tetragonal Ag2ZnGeTe4 (#121) was studied in DFT-HSE06 (remark: doubtful), where its calculated energy gap equals 0.37 eV. Sb2SnSe5 (P1) was studied in HSE06+D3(BJ), where its calculated energy gap equals 1.75 eV. Ag2ZnSiS2Se2 (Fmm2) (on the lattice of Ag2ZnGeS2Se2) was studied in DFT-PBEsol, where its calculated energy gap equals 0.40 eV. trigonal barium lanthanum palladium phosphide BaLaPd2P2 (#164) (at 3 GPa) was studied in HSEsol+SOC, where its calculated energy gap equals 0.00 eV. trigonal magnesium zinc oxide Mg3ZnO4 (#156) was studied in r2SCAN+D3(BJ), where its calculated energy gap equals 2.70 eV. Within DFT-r2SCAN, Pt4SiGe3 (Pmm2) is found to have a calculated energy gap of 0.00 eV. trigonal Cd2MgS2Te (#156) was studied in rSCAN, where its calculated energy gap equals 0.56 eV. rhombohedral SrMgS2O8 (#148) (cell parameters taken from BaMgS2O8) was studied in DFT-r2SCAN, where its calculated energy gap equals 6.54 eV.